Crystal; Symmetry; Method; Remark; Formation enthalpy [eV/atom]; experiment
Br2 Na2 O1 Tl2; #139; LDA; doubtful: it includes the strain energy of another functional's geometry; -1.07; -
BiI3; P-31m; r2SCAN; doubtful: it includes the strain energy of another functional's geometry; -0.70; BiI3 (AsI3 type, R-3): formation enthalpy -36 kcal/mol (298 K)
Al2 C1 Ge1 Mg1; #156; WC; doubtful: it includes the strain energy of another functional's geometry; 0.15; -
Au1 Cs2 F4; #139; PBE; -; -1.93; -
Ga2Se2Te; R-3m; LDA; doubtful: it includes the strain energy of another functional's geometry; -0.33; -
Nb1 O4 V1; #65; PBEsol; -; -2.54; -
Fe1 O8 S3 Zn1; #5; PBE+U; -; -1.60; -
Ag5 Pd1 Sn2; #6; PBEsol; -; -0.14; -
Ba2 I6 Na1 Tl1; #123; r2SCAN; doubtful: it includes the strain energy of another functional's geometry; -1.56; -
Ge6 Mo2 Nb1; #21; PET-OMat-S (machine-learned potential); -; -0.17; -
WZrS2Te2; Pm; r2SCAN+rVV10; doubtful: it includes the strain energy of another functional's geometry; -0.85; -
Ga4 Pb1; #125; PBEsol; -; 0.08; -